Simulation summary

With r²SCAN+rVV10, we obtain for Pt6GeSi2 in P31m (+2.25% biaxial strain in the (0001) plane) a volume of 15.1 Å³/atom. With DFT-PBE, we obtain for rhombohedral Sb in R-3m a lattice constant a of 4.377 Å, a lattice constant c of 11.49 Å, a density of 6.363 g/cm³, a mean distance to the nearest neighbour of 2.954 Å, a shortest distance from Sb to its first shell of neighbours of 2.954 Å and a longest distance from Sb to its first shell of neighbours of 2.954 Å. When Sb (R-3m) is measured, a = 4.3, c = 11.24 Å (A7, hexagonal axes) and the density is 6.62 g/cm³ (trigonal, 293 K).